Relaxed structures from a DFT study of a Ge dangling bond (backed by two Ge and one O) near the interface of Al2O3 on Ge(001)

They can include metastable forms and reference structures, such as a clean host or a free molecule. Learned potentials proposed many of the starting structures, and made any amorphous part.

A reaction's end (Al52Ge96H4O90, charge +1, net moment 1 μB), relaxed in r2SCAN:
242
Lattice="11.3521 0 0 0 11.3521 0 0.9681 0.4424 29.8057" pbc="T T T"
O 8.522 8.751 0.091
Ge 5.013 10.577 0.401
Ge 2.063 1.959 0.514
Ge 4.4 4.232 0.474
Ge 7.482 1.426 0.675
Ge 10.589 4.881 0.706
Ge 1.072 6.542 0.801
Ge 7.459 7.446 0.825
Ge 9.879 9.711 0.87
Ge 3.355 0.321 1.882
Ge 5.977 2.939 1.913
Ge 0.294 3.041 1.9
Ge 3.077 5.744 1.948
Ge 5.823 8.803 1.959
Ge 8.848 5.853 2.087
Ge 0.245 8.476 2.069
Ge 8.773 0.068 2.186
Ge 1.757 10.13 3.206
Ge 4.464 7.263 3.317
Ge 10.283 1.564 3.371
Ge 1.755 4.312 3.447
Ge 7.34 4.415 3.358
Ge 4.633 1.601 3.486
Ge 7.324 10.007 3.522
Ge 10.18 7.235 3.603
Ge 0.362 0.144 4.765
Ge 8.802 2.983 4.774
Ge 5.93 5.862 4.769
Ge 3.081 8.691 4.753
Ge 5.977 0.137 4.9
Ge 3.157 2.952 4.893
Ge 0.307 5.75 4.853
Ge 8.765 8.653 4.958
Ge 4.555 4.433 6.237
Ge 10.216 4.368 6.242
Ge 1.688 7.25 6.211
Ge 4.515 10.061 6.231
Ge 10.25 10.11 6.229
Ge 1.731 1.53 6.274
Ge 7.415 1.569 6.254
Ge 7.34 7.208 6.289
Ge 3.111 5.838 7.641
Ge 8.836 0.155 7.672
Ge 0.28 2.963 7.665
Ge 5.972 2.994 7.652
Ge 8.802 5.79 7.664
Ge 0.275 8.656 7.654
Ge 5.932 8.661 7.671
Ge 3.136 11.462 7.686
Ge 4.559 1.554 9.082
Ge 10.239 1.556 9.094
Ge 1.703 4.405 9.077
Ge 7.404 4.377 9.073
Ge 10.207 7.228 9.086
Ge 4.505 7.251 9.059
Ge 1.698 10.058 9.069
Ge 7.384 10.08 9.075
Ge 5.937 5.808 10.411
Ge 6 0.165 10.527
Ge 3.094 2.942 10.501
Ge 8.798 2.946 10.502
Ge 11.653 5.839 10.528
Ge 3.091 8.648 10.493
Ge 8.794 8.657 10.515
Ge 11.67 11.494 10.49
Ge 4.546 4.401 11.817
Ge 10.291 4.299 11.894
Ge 7.274 7.239 11.863
Ge 4.508 10.084 11.86
Ge 10.231 10.122 11.883
Ge 1.694 1.519 11.986
Ge 7.43 1.562 11.995
Ge 1.71 7.277 11.976
Ge 8.597 5.566 13.107
Ge 5.921 3.031 13.301
Ge 3.158 5.766 13.277
Ge 5.854 8.669 13.307
Ge 11.678 8.826 13.355
Ge 3.163 11.456 13.393
Ge 8.941 11.523 13.41
Ge 11.593 2.877 13.463
H 9.46 6.788 13.848
Ge 7.358 10.087 14.585
Ge 4.643 1.512 14.747
Ge 1.728 4.397 14.683
Ge 7.413 4.295 14.812
Ge 4.46 7.216 14.751
Ge 1.7 10.168 14.924
Ge 10.49 7.454 14.965
Ge 10.151 1.623 15.111
Ge 6.421 0.454 15.992
Ge 6.285 6.106 15.993
Ge 8.59 8.63 16.043
Ge 3.083 2.851 16.074
Ge 11.602 5.631 16.215
Ge 2.754 8.321 16.206
Ge 7.902 2.43 16.416
Ge 0.604 0.46 16.588
O 7.53 7.248 16.631
O 1.548 7.042 16.861
O 1.778 1.924 17.084
O 6.396 3.139 17.367
O 9.068 9.587 17.393
H 5.919 11.509 17.394
O 3.595 9.144 17.462
O 3.594 3.57 17.627
O 5.813 5.867 17.718
O 8.709 2.294 18.067
O 11.73 11 18.086
O 6.47 9.135 18.191
Al 5.25 4.238 18.395
Al 1.849 3.156 18.585
Al 1 6.76 18.609
Al 6.594 7.353 18.594
Al 4.779 9.177 18.699
O 1.69 5.08 18.847
Al 7.056 2.411 19.004
O 11.422 3.042 18.996
Al 8.353 9.379 19.007
O 5.786 1.27 19.206
O 1.279 8.333 19.209
O 10.763 6.211 19.369
O 8.148 7.581 19.396
Al 11.706 9.784 19.402
Al 9.88 2.212 19.555
O 5.052 7.68 19.593
O 6.604 3.96 19.716
O 4.37 4.784 19.825
O 10.067 9.166 19.837
O 4.455 10.4 19.932
Al 11.216 4.576 20.045
O 7.697 10.655 20.06
O 2.509 3.001 20.231
Al 6.016 11.298 20.232
Al 9.799 7.437 20.347
O 8.107 1.893 20.368
Al 2.72 4.918 20.364
O 10.258 0.684 20.561
O 9.781 3.731 20.692
O 1.358 10.704 20.706
Al 5.631 4.425 21.139
O 2.966 6.567 21.112
Al 3.095 10.478 21.098
O 1.068 4.956 21.312
Al 4.531 7.498 21.291
Al 8.538 11.66 21.367
Al 8.429 3.116 21.633
Al 11.612 0.44 21.666
O 5.667 6.123 21.699
O 11.178 7.387 21.742
O 8.782 6.978 21.827
Al 2.72 2.384 21.881
Al 1.403 6.609 21.95
O 3.45 0.652 22.028
O 3.512 8.993 22.011
O 6.264 11.532 22.003
O 4.57 3.305 22.065
O 6.242 8.51 22.12
O 0.96 1.896 22.33
O 7.269 4.205 22.345
Al 7.08 6.978 22.293
O 8.828 1.662 22.591
O 8.496 10.333 22.69
Al 4.907 0.602 23.077
Al 10.042 7.102 23.07
Al 6.759 9.864 23.126
O 11.263 10.883 23.165
O 2.577 3.246 23.503
O 1.727 6.707 23.612
Al 4.298 3.462 23.814
Al 3.849 9.066 23.766
O 5.11 10.377 23.88
O 7.399 6.435 23.961
Al 9.752 10.245 23.989
Al 0.897 2.691 24.058
Al 7.116 4.579 24.108
O 10.385 5.782 24.244
O 9.998 8.451 24.195
O 4.83 1.832 24.324
Al 8.866 1.829 24.304
O 10.291 2.892 24.448
O 4.446 7.597 24.381
O 5.31 4.771 24.528
O 7.373 2.756 24.592
O 2.583 10.01 24.646
Al 1.043 10.905 24.563
Al 12.133 5.917 24.738
O 7.14 9.116 24.85
O 9.021 11.563 25.017
O 1.314 1.226 25.058
O 0.878 4.232 25.194
Al 9.935 4.4 25.409
Al 4.908 6.34 25.434
Al 7.651 7.463 25.381
O 11.215 10.063 25.596
O 8.156 4.712 25.689
Al 10.725 8.249 25.953
Al 5.168 1.472 26.067
O 12.021 6.968 26.16
O 6.573 11.733 26.202
Al 7.298 3.243 26.348
Al 6.42 9.973 26.283
O 9.051 7.63 26.423
Al 3.244 10.135 26.368
O 3.722 0.566 26.462
O 6.343 6.883 26.475
O 2.77 3.079 26.655
O 3.779 5.869 26.715
Al 2.122 1.427 26.755
O 5.642 2.99 26.835
Al 8.389 11.677 26.755
O 8.501 2.148 26.948
Al 0.923 3.829 26.968
O 2.765 8.496 26.969
O 4.881 9.595 26.977
O 10.458 4.05 27.065
O 1.695 10.958 27.235
Al 2.157 6.818 27.271
O 7.912 9.957 27.342
Al 11.263 10.57 27.44
O 11.943 2.157 27.5
Al 3.493 4.327 27.597
O 9.982 11.74 27.596
O 10.715 8.903 27.672
Al 10.146 2.272 27.775
O 1.798 5.07 27.879
Al 8.983 8.661 27.948
Al 6.398 6.821 28.278
Al 3.894 8.61 28.437
H 5.539 10.548 28.847
O 6.248 5.182 28.873
O 8.006 7.451 28.904
O 2.621 1.349 28.993
O 2.56 7.318 28.975
Al 2.141 11.028 28.998
H 10.966 5.056 29.141
O 5.257 7.783 29.087
O 11.775 10.796 29.314
O 9.629 2.602 29.45
O 3.971 3.759 29.368
O 3.302 9.909 29.472
O 7.321 0.75 29.663

A reaction's end (Al52Ge96H4O90, charge +1, net moment 1 μB), relaxed in r2SCAN:
242
Lattice="11.3521 0 0 0 11.3521 0 0.9681 0.4424 29.8057" pbc="T T T"
O 8.524 8.739 0.082
Ge 5.017 10.574 0.417
Ge 2.058 1.952 0.52
Ge 4.397 4.226 0.486
Ge 7.476 1.421 0.684
Ge 10.591 4.879 0.728
Ge 1.075 6.537 0.815
Ge 7.458 7.439 0.836
Ge 9.878 9.704 0.878
Ge 3.354 0.319 1.889
Ge 5.976 2.934 1.916
Ge 0.293 3.034 1.912
Ge 3.077 5.737 1.959
Ge 5.826 8.8 1.971
Ge 8.848 5.852 2.103
Ge 0.241 8.469 2.073
Ge 8.77 0.063 2.187
Ge 1.753 10.125 3.215
Ge 4.464 7.258 3.332
Ge 10.279 1.557 3.385
Ge 7.337 4.411 3.368
Ge 4.633 1.598 3.496
Ge 1.754 4.305 3.462
Ge 7.327 10.002 3.536
Ge 10.186 7.231 3.62
Ge 0.36 0.138 4.772
Ge 8.797 2.979 4.781
Ge 5.932 5.857 4.778
Ge 3.078 8.688 4.76
Ge 5.978 0.135 4.905
Ge 3.158 2.946 4.9
Ge 0.311 5.747 4.868
Ge 8.767 8.649 4.964
Ge 4.553 4.431 6.249
Ge 1.691 7.249 6.233
Ge 4.513 10.061 6.238
Ge 10.243 10.112 6.243
Ge 1.732 1.522 6.283
Ge 7.408 1.571 6.269
Ge 10.211 4.363 6.255
Ge 7.347 7.201 6.299
Ge 8.835 0.165 7.682
Ge 0.279 2.954 7.665
Ge 5.968 2.998 7.666
Ge 3.122 5.838 7.654
Ge 8.8 5.781 7.68
Ge 0.26 8.649 7.657
Ge 5.939 8.662 7.66
Ge 3.137 11.46 7.695
Ge 4.556 1.558 9.101
Ge 10.229 1.571 9.115
Ge 1.697 4.4 9.075
Ge 7.396 4.374 9.105
Ge 4.538 7.25 9.063
Ge 10.202 7.222 9.108
Ge 1.681 10.058 9.066
Ge 7.379 10.082 9.074
Ge 5.97 5.838 10.447
Ge 3.096 8.641 10.448
Ge 6.01 0.168 10.531
Ge 3.083 2.95 10.505
Ge 8.801 2.962 10.54
Ge 11.645 5.807 10.533
Ge 8.768 8.651 10.513
Ge 11.657 11.496 10.485
Ge 4.554 4.409 11.814
Ge 4.48 10.087 11.825
Ge 7.327 7.226 11.937
Ge 1.741 7.255 11.93
Ge 10.226 10.095 11.868
Ge 1.66 1.535 11.984
Ge 7.448 1.544 12.028
Ge 10.23 4.36 11.956
Ge 5.947 3.068 13.28
Ge 3.17 5.781 13.286
Ge 8.789 5.799 13.319
Ge 5.797 8.652 13.261
Ge 11.688 8.754 13.272
Ge 3.125 11.448 13.348
Ge 8.991 11.49 13.449
Ge 11.528 2.866 13.46
Ge 7.194 10.199 14.503
Ge 10.28 7.269 14.577
Ge 4.579 1.575 14.659
Ge 1.752 4.317 14.669
Ge 7.448 4.335 14.78
Ge 4.47 7.215 14.799
Ge 1.636 10.158 14.86
Ge 10.135 1.607 15.182
H 9.619 8.212 15.578
Ge 6.366 0.633 15.901
Ge 11.687 5.832 15.904
Ge 6.288 6.071 16.013
Ge 3.074 2.808 16.093
Ge 2.717 8.373 16.134
Ge 7.962 2.493 16.373
Ge 7.549 9.01 16.515
Ge 0.59 0.399 16.565
O 7.578 7.192 16.647
O 1.46 7.072 16.812
O 1.784 1.87 17.1
H 5.905 11.518 17.274
O 6.399 3.144 17.379
O 3.345 9.194 17.519
O 8.776 9.738 17.489
O 3.59 3.528 17.642
O 5.796 5.84 17.753
O 6.175 8.931 17.769
O 8.713 2.301 18.069
O 11.737 10.884 18.053
Al 5.256 4.197 18.395
Al 1.857 3.109 18.578
Al 1.006 6.714 18.575
Al 6.553 7.291 18.622
Al 4.622 9.148 18.64
O 1.694 5.054 18.805
Al 7.065 2.4 18.978
O 11.427 3.008 18.996
O 5.793 1.258 19.185
Al 8.6 9.428 19.191
O 10.75 6.167 19.314
O 1.342 8.232 19.276
O 8.101 7.694 19.405
Al 11.841 9.731 19.395
Al 9.869 2.183 19.551
O 5.086 7.756 19.616
O 6.62 3.937 19.737
O 4.381 4.767 19.82
O 10.203 9.105 19.869
O 4.459 10.388 19.894
Al 11.219 4.536 20.029
O 7.665 10.604 20.08
O 2.515 2.989 20.228
Al 6.003 11.306 20.228
Al 2.729 4.905 20.338
O 8.098 1.868 20.367
Al 9.858 7.369 20.366
O 10.235 0.651 20.567
O 9.777 3.714 20.683
O 1.394 10.694 20.698
Al 5.637 4.411 21.142
O 3.002 6.546 21.118
Al 3.128 10.483 21.107
O 1.08 4.95 21.273
Al 4.552 7.505 21.319
Al 8.473 0.324 21.416
Al 8.414 3.113 21.62
Al 11.608 0.42 21.657
O 5.693 6.122 21.662
O 11.181 7.329 21.738
O 8.795 6.945 21.802
Al 2.727 2.377 21.881
Al 1.428 6.587 21.938
O 3.487 0.653 22.016
O 3.535 8.995 22.012
O 6.3 11.567 21.985
O 4.577 3.297 22.072
O 6.259 8.493 22.136
O 0.971 1.872 22.321
O 7.272 4.209 22.348
Al 7.097 6.958 22.293
O 8.814 1.674 22.602
O 8.497 10.32 22.702
Al 4.943 0.616 23.074
Al 10.041 7.071 23.077
Al 6.776 9.826 23.165
O 11.278 10.863 23.158
O 2.577 3.238 23.498
O 1.732 6.685 23.602
Al 4.298 3.458 23.824
Al 3.864 9.07 23.776
O 5.132 10.379 23.854
O 7.428 6.429 23.957
Al 9.772 10.234 24.001
Al 0.901 2.678 24.064
Al 7.121 4.571 24.115
O 10.393 5.76 24.241
O 10.001 8.433 24.183
O 4.836 1.829 24.331
Al 8.867 1.828 24.32
O 10.301 2.881 24.446
O 4.458 7.586 24.361
O 5.313 4.774 24.523
O 7.372 2.757 24.592
O 2.597 10.008 24.646
Al 1.052 10.899 24.569
Al 12.143 5.903 24.739
O 7.141 9.097 24.866
O 9.024 11.553 25.011
O 1.324 1.218 25.061
O 0.886 4.22 25.194
Al 9.941 4.387 25.413
Al 4.903 6.338 25.44
Al 7.658 7.442 25.395
O 11.209 10.053 25.584
O 8.162 4.708 25.691
Al 10.727 8.238 25.957
Al 5.176 1.461 26.077
O 12.024 6.961 26.152
O 6.581 11.718 26.201
Al 6.431 9.959 26.308
Al 7.305 3.239 26.354
O 9.059 7.621 26.429
Al 3.245 10.13 26.381
O 3.728 0.56 26.468
O 6.343 6.867 26.475
O 2.776 3.079 26.662
O 3.77 5.865 26.712
Al 2.131 1.425 26.776
O 5.655 2.976 26.837
Al 8.397 11.665 26.757
O 8.52 2.138 26.918
Al 0.923 3.823 26.972
O 2.761 8.488 26.967
O 4.881 9.579 26.961
O 10.461 4.045 27.065
O 1.695 10.952 27.232
Al 2.15 6.814 27.28
O 7.926 9.946 27.347
O 11.943 2.151 27.498
Al 11.267 10.562 27.451
Al 3.482 4.331 27.615
O 9.987 11.732 27.593
O 10.726 8.893 27.667
Al 10.148 2.265 27.78
O 1.79 5.07 27.878
Al 8.996 8.65 27.97
Al 6.401 6.808 28.286
Al 3.885 8.595 28.444
O 6.235 5.17 28.872
O 8.007 7.437 28.908
H 5.54 10.533 28.869
O 2.618 1.346 28.985
O 2.558 7.31 28.98
Al 2.138 11.025 29.005
O 5.259 7.779 29.077
H 10.974 5.054 29.16
O 11.773 10.787 29.314
O 9.613 2.595 29.441
O 3.961 3.759 29.371
O 3.302 9.906 29.459
O 7.32 0.745 29.658

A reaction's end (Al52Ge96H4O90, charge +1, net moment 1 μB), relaxed in r2SCAN:
242
Lattice="11.3521 0 0 0 11.3521 0 0.9681 0.4424 29.8057" pbc="T T T"
O 8.521 8.754 0.089
Ge 5.01 10.58 0.4
Ge 2.06 1.962 0.513
Ge 4.397 4.235 0.471
Ge 7.479 1.43 0.674
Ge 10.585 4.886 0.706
Ge 1.069 6.547 0.8
Ge 7.457 7.451 0.825
Ge 9.877 9.715 0.869
Ge 3.352 0.325 1.883
Ge 5.975 2.944 1.914
Ge 0.291 3.046 1.898
Ge 3.076 5.75 1.945
Ge 5.822 8.809 1.959
Ge 8.848 5.859 2.09
Ge 0.243 8.481 2.069
Ge 8.772 0.073 2.185
Ge 1.755 10.135 3.206
Ge 4.462 7.268 3.316
Ge 10.281 1.57 3.37
Ge 1.752 4.32 3.443
Ge 7.338 4.421 3.358
Ge 4.631 1.606 3.486
Ge 7.324 10.014 3.521
Ge 10.182 7.242 3.607
Ge 0.359 0.148 4.765
Ge 8.801 2.99 4.774
Ge 5.929 5.869 4.769
Ge 3.079 8.696 4.753
Ge 5.978 0.144 4.902
Ge 3.154 2.961 4.889
Ge 0.311 5.756 4.859
Ge 8.764 8.661 4.96
Ge 4.553 4.44 6.235
Ge 10.214 4.375 6.243
Ge 1.693 7.255 6.219
Ge 4.515 10.065 6.228
Ge 10.246 10.12 6.233
Ge 1.728 1.539 6.267
Ge 7.416 1.577 6.257
Ge 7.339 7.215 6.288
Ge 3.138 0.124 7.676
Ge 8.835 0.167 7.683
Ge 0.277 2.966 7.665
Ge 5.971 3.005 7.651
Ge 3.123 5.846 7.653
Ge 8.803 5.8 7.664
Ge 0.27 8.66 7.653
Ge 5.93 8.667 7.672
Ge 1.698 10.074 9.049
Ge 4.562 1.56 9.078
Ge 10.233 1.574 9.109
Ge 1.7 4.411 9.07
Ge 7.398 4.391 9.072
Ge 10.202 7.237 9.091
Ge 4.528 7.25 9.078
Ge 7.38 10.084 9.076
Ge 5.996 0.171 10.53
Ge 3.099 2.954 10.491
Ge 8.786 2.975 10.51
Ge 5.987 5.836 10.45
Ge 11.641 5.827 10.522
Ge 3.091 8.667 10.467
Ge 8.779 8.662 10.523
Ge 11.671 11.495 10.484
Ge 4.557 4.411 11.803
Ge 10.222 4.359 11.913
Ge 7.344 7.224 11.94
Ge 1.685 7.312 11.93
Ge 4.506 10.079 11.856
Ge 10.234 10.119 11.872
Ge 1.698 1.528 11.965
Ge 7.429 1.571 11.997
Ge 3.186 5.846 13.208
Ge 5.947 3.078 13.307
Ge 8.84 5.814 13.322
Ge 5.869 8.677 13.306
Ge 11.539 2.862 13.396
Ge 11.587 8.742 13.361
Ge 3.102 11.408 13.381
Ge 8.954 11.528 13.401
Ge 1.522 4.606 14.448
Ge 4.74 1.393 14.64
Ge 7.408 10.059 14.585
Ge 10.265 7.22 14.738
Ge 7.473 4.345 14.763
Ge 4.463 7.234 14.757
Ge 1.631 10.113 14.905
Ge 10.142 1.651 15.118
H 2.58 3.664 15.335
Ge 6.506 0.431 15.987
Ge 6.266 6.074 15.992
Ge 8.616 8.544 16.011
Ge 11.559 5.707 16.175
Ge 2.743 8.327 16.194
Ge 3.337 2.483 16.332
Ge 7.886 2.489 16.407
Ge 0.567 0.405 16.578
O 7.456 7.263 16.658
O 1.536 7.054 16.84
O 1.81 1.874 17.142
O 6.368 3.134 17.375
O 3.583 9.162 17.449
O 9.093 9.508 17.363
H 5.92 11.537 17.37
O 3.633 3.508 17.716
O 5.79 5.855 17.722
O 8.695 2.312 18.062
O 11.71 10.967 18.085
O 6.464 9.166 18.202
Al 5.272 4.25 18.437
Al 1.817 3.176 18.611
Al 0.996 6.743 18.588
Al 6.594 7.367 18.557
Al 4.767 9.179 18.69
O 1.717 5.079 18.83
Al 7.045 2.39 18.998
O 11.4 3.058 18.998
Al 8.359 9.37 18.982
O 5.785 1.234 19.18
O 1.281 8.306 19.216
O 10.755 6.201 19.359
O 8.141 7.577 19.384
Al 11.707 9.757 19.405
Al 9.861 2.215 19.555
O 5.047 7.678 19.575
O 6.599 3.934 19.736
O 10.064 9.157 19.83
O 4.372 4.789 19.852
O 4.443 10.394 19.929
O 7.712 10.646 20.049
Al 11.182 4.58 20.064
O 2.492 3.01 20.246
Al 6.023 11.268 20.217
Al 9.787 7.432 20.336
O 8.097 1.879 20.362
Al 2.715 4.926 20.369
O 10.255 0.69 20.559
O 9.756 3.728 20.701
O 1.353 10.695 20.701
O 2.962 6.572 21.112
Al 3.09 10.474 21.099
Al 5.629 4.421 21.162
O 1.055 4.97 21.301
Al 4.529 7.497 21.276
Al 8.537 11.65 21.363
Al 8.403 3.104 21.632
Al 11.609 0.436 21.661
O 5.662 6.125 21.703
O 11.165 7.392 21.733
O 8.774 6.969 21.819
Al 2.715 2.381 21.889
Al 1.394 6.625 21.939
O 3.444 0.649 22.026
O 3.51 8.99 22.009
O 6.261 11.523 21.987
O 4.566 3.291 22.074
O 6.24 8.512 22.111
O 0.956 1.892 22.331
O 7.251 4.198 22.349
Al 7.075 6.981 22.291
O 8.811 1.655 22.59
O 8.493 10.328 22.688
Al 4.908 0.602 23.067
Al 10.034 7.1 23.064
Al 6.756 9.861 23.123
O 11.26 10.88 23.161
O 2.57 3.246 23.507
O 1.712 6.714 23.604
Al 4.291 3.455 23.824
Al 3.848 9.065 23.763
O 5.11 10.377 23.873
O 7.396 6.434 23.958
Al 9.75 10.242 23.987
Al 0.888 2.688 24.058
Al 7.109 4.579 24.111
O 10.378 5.779 24.237
O 9.992 8.448 24.191
O 4.827 1.825 24.324
Al 8.86 1.825 24.302
O 10.286 2.888 24.443
O 4.442 7.598 24.384
O 5.304 4.769 24.53
O 7.369 2.755 24.591
O 2.582 10.011 24.642
Al 1.04 10.903 24.56
Al 12.126 5.917 24.731
O 7.136 9.113 24.846
O 9.018 11.559 25.014
O 1.309 1.224 25.057
O 0.869 4.233 25.191
Al 9.931 4.398 25.405
Al 4.904 6.34 25.436
Al 7.648 7.461 25.379
O 11.212 10.06 25.592
O 8.152 4.71 25.688
Al 10.721 8.246 25.95
Al 5.167 1.467 26.066
O 12.016 6.966 26.155
O 6.571 11.728 26.2
Al 7.296 3.24 26.348
Al 6.418 9.969 26.281
O 9.047 7.628 26.422
Al 3.24 10.135 26.365
O 3.719 0.567 26.463
O 6.34 6.882 26.474
O 2.765 3.082 26.652
O 3.773 5.871 26.716
Al 2.119 1.428 26.754
O 5.641 2.984 26.834
Al 8.386 11.674 26.753
O 8.499 2.144 26.945
Al 0.916 3.83 26.966
O 2.759 8.497 26.966
O 4.877 9.593 26.973
O 10.452 4.049 27.062
O 1.691 10.959 27.232
Al 2.15 6.82 27.269
O 7.909 9.954 27.34
Al 11.261 10.568 27.438
O 11.939 2.157 27.498
Al 3.483 4.33 27.598
O 9.98 11.738 27.594
O 10.713 8.901 27.669
Al 10.142 2.271 27.772
O 1.79 5.071 27.877
Al 8.981 8.659 27.947
Al 6.396 6.821 28.278
Al 3.889 8.61 28.433
H 5.535 10.549 28.848
O 6.247 5.182 28.871
O 8.003 7.452 28.905
O 2.616 1.351 28.992
O 2.555 7.319 28.972
Al 2.138 11.03 28.995
H 10.961 5.061 29.141
O 5.252 7.783 29.083
O 11.772 10.795 29.312
O 9.625 2.604 29.446
O 3.966 3.763 29.365
O 3.3 9.911 29.467
O 7.318 0.753 29.662
